First-principles data

We ran the study of a defect (r²SCAN, against HSE06's band edges) on an O vacancy defect in Ca2 Ge3 Mg2 O12 Th1 [No. 142] and found that its defect formation enthalpy at mid-gap EF under the growth conditions most favourable to the defect is 1.18 eV.
We ran the study of a defect (r²SCAN+rVV10, against HSE06's band edges, with one trapped carrier's self-interaction removed) on Ge on As's site in zinc-blende AlAs [F-43m] and found that its defect formation enthalpy at mid-gap EF under the growth conditions most favourable to the defect is 0.64 eV.
We ran the study of a defect (r²SCAN+rVV10, against HSE06's band edges, with one trapped carrier's self-interaction removed) on a Zn-on-Al substitution in Al1 P1 Sb2 Sr3 [No. 64] and found that its defect formation enthalpy at mid-gap EF under the growth conditions most favourable to the defect is 0.60 eV.
When the H interstitial in Al1 Be1 Cu1 Hg1 Te4 [No. 7] is calculated with the study of a defect (r²SCAN+rVV10, against HSE06's band edges), the defect formation enthalpy at mid-gap EF under the growth conditions most favourable to the defect is 1.52 eV.